Calculated properties

Compound, Symmetry, Case, Functional, Remark, Result
dissociative ionization of gaseous InCl₂(NH₂) by electron impact to give InCl₂ + NH₂⁺ + 2 e⁻, -, -, ωB97M-V//ωB97X-D3(BJ), not checked against measurements, "Eth (thermochemical, 0 K) 14.05 eV"
low-density a-InGaZnO₄ (ρ = 5.53 g/cm³), -, "Zn atom (bonded to 5 O at 1.90 to 2.18 Å), no defects, quench #6", r2SCAN with semicore states, such values missed their lab check; a learned potential made the glass, QCC C_Q for Zn-67 -10.8 MHz
MgO, Fm-3m, "interstitial Li, charge +1, no free-carrier scattering, 1e20 defects/cm³", PBEsol (partly with r2SCAN force constants) + T-matrix and Boltzmann transport, the same calculation in r2SCAN missed its lab check on dopants that give free carriers; the defect's scattering is probably a little low, average rate of phonon scattering by defects at 2 THz from bond-stiffness changes alone 3.8 ns⁻¹; average rate of phonon scattering by defects at 3 THz from bond-stiffness changes alone 22 ns⁻¹; average rate of phonon scattering by defects at 4 THz from bond-stiffness changes alone 66 ns⁻¹; average rate of phonon scattering by defects at 6 THz from bond-stiffness changes alone 120 ns⁻¹; average rate of phonon scattering by defects at 8 THz from bond-stiffness changes alone 130 ns⁻¹; average rate of phonon scattering by defects at 12 THz from bond-stiffness changes alone 190 ns⁻¹
peracetic acid oxidation of the Si–H bond of the Si model cluster Si(SiH₃)₂(OH)–H in aqueous solution, -, "explicit solvation by 3 extra waters, 1 molar etchant, oxidation in more than one elementary step", PBE0-D3(BJ)/SMD//B3LYP-D4, this method missed its lab check; the change with temperature is unreliable, per-bond log10 TST rate (rate in s⁻¹) for 1 M etchant at T = 80 °C -1.0
anatase TiO2, I41/amd, "Al on Ti's site next to a vacancy of O, charge +1", r²SCAN, HSE06 may give another structure, "partial charge q from Bader analysis of one Ti atom 3.2 Å away from the defect center, the lower in signed value of 2 types there 2.27 e; Ti QTAIM charge (single atom, 3.2 Å from the defect centre, higher-valued of 2 site types there) 2.33 e; Bader charge of one Ti atom 3.3 Å from the defect center 2.33 e; mean Bader charge per atom for 4 O atoms lying 3.5 Å from the defect center -1.17 e; Bader charge of one Ti atom 3.5 Å from the defect center 2.32 e; Bader charge of one O atom 4.9 Å from the defect center -1.15 e"
amorphous Si₃N₄ with surface densities of 4.3 NH₂ and 4.3 NH per nm², -, "reaction [C2H3O2]* + Mo(MeCp)(CO)2(NO) → [C2H3O2]Mo(MeCp)(CO)(NO)* + CO (Mo(MeCp)(CO)2(NO) = dicarbonyl(methylcyclopentadienyl)(nitrosyl)molybdenum) at a full inhibitor layer of acetic acid (bound by AcOH + NH2* → C2H3O2* + NH3; 4.3 per nm²), less one molecule per cell,, 1.16 nm² supercell, gas pressure 10 Pa", transition-state theory on optB88-vdW//r2SCAN+rVV10, not checked against measurements; its edge-sharing tetrahedra may be unusually reactive; one patch of a glass that a learned potential made; the slab has a lower form; with estimated vibrations, "log10(r_net / s⁻¹) per site at 150 °C, competing reactions neglected -8.6; log10(r_net / s⁻¹) per site at 250 °C, competing reactions neglected -7.2; log10(r_net / s⁻¹) per site at 350 °C, competing reactions neglected -6.2"
pristine Ru(0001), -, "reaction H2 → H* + H*, surface cell area 1.01 nm²", r2SCAN+rVV10, this method missed its lab check on barriers; the adsorbed molecule has a nearly broken bond, barrier height measured from the adsorbed state 0.02 eV
Ti_Co at the Σ11 (113)[11̄0] symmetric tilt grain boundary in CaF2-type CoSi₂, -, area per solute atom of 0.94 nm², GGA-PBEsol, not checked against measurements; the solute relaxes over 1 Å off that site, "segregation energy at the most stable site, relative to a substitutional site in bulk CoSi₂ (negative = favorable segregation) -1.32 eV"
polar orthorhombic hafnium oxide, #29, "hafnium–oxygen divacancy (V_Hf–V_O), charge -3, spin 1/2, on the O site with 3 Hf at a mean 2.10 Å, about C1 symmetry, nucleus: Hf with 6 O at 2.01 to 2.24 Å, 3.5 Å from the atom with the most spin", DD-PBE0 on HSE06 geometries, "hardly checked against measurements for such a metal; the electron may be partly the host's own; the orbital term is left out, and may be large; the isotropic part lacks core polarization", Hf-177 isotropic HFCC 151 MHz; dipolar ¹⁷⁷Hf hyperfine coupling constant T (A∥ = a_iso + 2T) 12.7 MHz
"F adsorbed on clean Ir(111), coverage 23.6 nm⁻²", -, "reaction HF(g) → F(surface) + 1/2 H2(g), 0.76 nm² supercell", RPBE//r2SCAN+rVV10, "r2SCAN+rVV10 missed its lab check; a rebuilt layer, which a real surface needn't reach", average reaction energy from zero to this coverage 0.86 eV
isolated neutral N–Sc atom pair, -, "energies in the center-of-mass system, classical scattering by the repulsive branch of the lowest state identified", scalar-relativistic LDA, not checked against measurements, momentum-transfer cross section at 100 eV 1.93 Å²
regular Si-O bond near the interface of nitrided SiO2 on 4H-SiC(11-20), -, "0.7 Å into the amorphous SiO2 from interface 1, total charge 0, reaction: Si-O + H2 → Si-H + H-O", HISS, one path at one site in one model; not checked against measurements, ETS − EIS 2.62 eV; ETS − EFS 0.73 eV; energy of reaction (final minus initial state) 1.88 eV
α-cristobalite SiO2(101) with 4.9 single silanols per nm², -, "Si atom (in C3H9NSi; bonded to N and C, and to O of the surface) of the adsorbed product of the step O-SiMe2(NMe2)* + H → O-SiMe(NMe2)* + CH4 (earlier: SiMe2(NMe2)2 binds at O-H and loses NMe2 as HNMe2), coverage 0.61 per nm²", r2SCAN on r2SCAN+rVV10 geometries, the product may have lower forms, "ground-state partial charge on Si from Bader analysis 2.23 e; Bader charge on Si in the core-hole state, including the charge of the hole 2.03 e; Si atomic spin moment (ground state) 0.27 μB; on-site spin magnetic moment μs of Si (XPS final state, with core hole) 0.27 μB; number of electrons gained by the adsorbate on core-hole formation from Bader analysis, which overestimates the charge transfer 0.26"
P21/c monoclinic phase of Hf₀.₅Zr₀.₅O₂ with Sr dopants at 3.12% of cation sites and charge-neutralizing O vacancies at 1.56% of sites, -, "on a (001) polar-phase template at -3% epitaxial strain, in its own energetically favored orientation, one Zr₁₆Hf₁₅SrO₆₃ quasirandom configuration", r2SCAN+rVV10, -, β angle 97.4 deg; cell volume divided by the number of cation sites 33.47 Å^3; mean in-plane stress (tensile positive) -13.8 GPa
gaseous cyclohexanone, -, -, r2SCAN-D4//ωB97X-D3(BJ), -, adiabatic ionization potential 8.63 eV
gaseous RhBr3, -, name: rhodium tribromide, PBE0-D3(BJ)//ωB97X-D3(BJ), not checked against measurements; a ground state's spin is unsure; the ion may have a lower form, adiabatic ionization potential 9.19 eV